formula	system	theory	remark	¹⁷O quadrupole coupling constant (C_Q) [MHz]	electric-field-gradient (EFG) asymmetry η
InGaZnO4 in the amorphous state	O atom (bonded to 2 In and 2 Zn at 2.03 to 2.22 Å), undefected host, quenched structure no. 5	r2SCAN meta-GGA	such values missed their lab check; a learned potential made the glass	2.08	0.82